We ran SevenNet-l3i5 (machine-learned potential) on tetragonal Ti2PtIn (P4/mmm) and found that its bulk modulus is 136 GPa.
When cubic Ba2AlTaO6 (Fm-3m) is calculated with PET-OMAD-S+D3(BJ) (machine-learned potential), the bulk modulus is 176 GPa.